Simulation summary

r2SCAN+U run on FeCaGe2O6 (C2/c, No. 15) finished: principal EFG component Vzz at the Ge site = -11.5 ×10²¹ V/m², η of the EFG at Ge = 0.55, magnitude of the Ge quadrupole coupling constant = 54.7 MHz, highest nuclear quadrupole resonance frequency of germanium = 8.89 MHz
r2SCAN run on MgRh2Zn (P4/mmm) finished: principal EFG component Vzz at the Mg site = -0.16 ×10²¹ V/m², η of the EFG at Mg = 0.00, magnitude of the Mg quadrupole coupling constant = 0.751 MHz, highest nuclear quadrupole resonance frequency of magnesium = 0.225 MHz, principal EFG component Vzz at the Rh site = -1.39 ×10²¹ V/m², η of the EFG at Rh = 0.52
r2SCAN run on InSrBa (Pnma, No. 62) finished: principal EFG component Vzz at the Ba site = -3.85 ×10²¹ V/m², η of the EFG at Ba = 0.20, magnitude of the Ba quadrupole coupling constant = 22.0 MHz, highest nuclear quadrupole resonance frequency of barium = 11.0 MHz, principal EFG component Vzz at the Sr site = 1.88 ×10²¹ V/m², η of the EFG at Sr = 0.23
r2SCAN+U run on BaMo2O16P4 (P21/c, No. 14) finished: principal EFG component Vzz at the Ba site = 11.8 ×10²¹ V/m², η of the EFG at Ba = 0.84, magnitude of the Ba quadrupole coupling constant = 67.1 MHz, highest nuclear quadrupole resonance frequency of barium = 37.3 MHz, principal EFG component Vzz at the Mo site = 2.90 ×10²¹ V/m², η of the EFG at Mo = 0.51
r2SCAN run on InIrCa4 (C2/c, No. 15) finished: principal EFG component Vzz at the In site = -7.85 ×10²¹ V/m², η of the EFG at In = 0.65, magnitude of the In quadrupole coupling constant = 147 MHz, highest nuclear quadrupole resonance frequency of indium = 23.6 MHz
r2SCAN+U+rVV10 run on TiBr2Cl (Amm2) finished: principal EFG component Vzz at the Ti site = -9.34 ×10²¹ V/m², η of the EFG at Ti = 0.06, magnitude of the Ti quadrupole coupling constant = 55.8 MHz, highest nuclear quadrupole resonance frequency of titanium = 11.9 MHz, principal EFG component Vzz at the Cl site = -7.02 ×10²¹ V/m², η of the EFG at Cl = 0.22
r2SCAN run on Ga2Co6Hf3 (Im-3m, No. 229) finished: principal EFG component Vzz at the Hf site = 3.29 ×10²¹ V/m², η of the EFG at Hf = 0.00, magnitude of the Hf quadrupole coupling constant = 268 MHz, highest nuclear quadrupole resonance frequency of hafnium = 57.4 MHz, principal EFG component Vzz at the Co site = -1.87 ×10²¹ V/m², η of the EFG at Co = 0.39
r2SCAN+U run on UK2BrCl6 (P1, No. 1) finished: principal EFG component Vzz at the Br site = -3.75 ×10²¹ V/m², η of the EFG at Br = 0.85, magnitude of the Br quadrupole coupling constant = 28.0 MHz, highest nuclear quadrupole resonance frequency of bromine = 15.6 MHz
r2SCAN+rVV10 run on PbSrCl4 (I41/amd, No. 141) finished: principal EFG component Vzz at the Sr site = 0.068 ×10²¹ V/m², η of the EFG at Sr = 0.00, magnitude of the Sr quadrupole coupling constant = 0.505 MHz, highest nuclear quadrupole resonance frequency of strontium = 0.084 MHz, principal EFG component Vzz at the Pb site = 0.006 ×10²¹ V/m², η of the EFG at Pb = 0.00
r2SCAN run on Ga2Fe2ScC (P4/mmm, No. 123) finished: principal EFG component Vzz at the Ga site = -2.15 ×10²¹ V/m², η of the EFG at Ga = 0.03, magnitude of the Ga quadrupole coupling constant = 8.89 MHz, highest nuclear quadrupole resonance frequency of gallium = 4.44 MHz, principal EFG component Vzz at the C site = 2.91 ×10²¹ V/m², η of the EFG at C = 0.01
r2SCAN+U run on VInCl2F (P4/mmm, No. 123) finished: principal EFG component Vzz at the F site = 9.12 ×10²¹ V/m², η of the EFG at F = 0.00
r2SCAN run on Sc2PTe (P63/mmc, No. 194) finished: principal EFG component Vzz at the Sc site = -0.17 ×10²¹ V/m², η of the EFG at Sc = 0.00, magnitude of the Sc quadrupole coupling constant = 0.905 MHz, highest nuclear quadrupole resonance frequency of scandium = 0.194 MHz, principal EFG component Vzz at the P site = 0.48 ×10²¹ V/m², η of the EFG at P = 0.00